Simulation summary

Compound	Symmetry	System	Functional	Remark	Result
ordered Hf0.5Zr0.5O2	Pc	complex formed by a tungsten-on-hafnium substitution and a lanthanum-on-hafnium substitution (WHf–LaHf), polar orthorhombic phase, Hf and Zr in alternate (001) planes, charge -2, spin 3/2, about C1 symmetry, nucleus: O with 1 Hf at 2.01 Å and 2 Zr at 2.02 to 2.15 Å, 2.91 Å from the atom with the most spin	DD-PBE0 on HSE06 geometries	-	¹⁷O Fermi contact term -6.81 MHz; anisotropic part b of the ¹⁷O hyperfine interaction (A∥ = a_iso + 2b) -0.77 MHz; electric quadrupole interaction constant eQV_zz/h of O-17 -0.94 MHz; Voronoi spin population of the atom 0.028 electrons
monoclinic ZrO2	P21/c	Ge on Zr's site next to Nb on Zr's site, charge 0, spin 1/2, about C1 symmetry, nucleus: O with 3 Zr at 2.09 to 2.17 Å, 2.54 Å from the atom with the most spin	PBEsol on HSE06 geometries	this charge is never the stable one	¹⁷O Fermi contact term -30.2 MHz; anisotropic part b of the ¹⁷O hyperfine interaction (A∥ = a_iso + 2b) -5.22 MHz; electric quadrupole interaction constant eQV_zz/h of O-17 -1.35 MHz; Voronoi spin population of the atom 0.046 electrons
monoclinic HfO2	P21/c	Zr on Hf's site next to interstitial Cu, charge +2, spin 1/2, about C1 symmetry, nucleus: O with 1 Cu at 1.90 Å and 3 Hf at 2.14 to 2.20 Å, 1.9 Å from the atom with the most spin, the higher in isotropic coupling's size of 2 such	PBEsol on HSE06 geometries	-	¹⁷O Fermi contact term -26.3 MHz; anisotropic part b of the ¹⁷O hyperfine interaction (A∥ = a_iso + 2b) -18.8 MHz; electric quadrupole interaction constant eQV_zz/h of O-17 -3.70 MHz; Voronoi spin population of the atom 0.112 electrons
alpha-Al2O3	R-3c	C on O's site next to interstitial Cu, charge 0, spin 1/2, about C1 symmetry, nucleus: O with 4 Al at 1.92 to 2.07 Å and 1 Cu at 2.05 Å, 2.05 Å from the atom with the most spin	r2SCAN on HSE06 geometries	in a test radical the isotropic part was over 25% off the all-electron value	¹⁷O Fermi contact term -39.7 MHz; anisotropic part b of the ¹⁷O hyperfine interaction (A∥ = a_iso + 2b) -7.83 MHz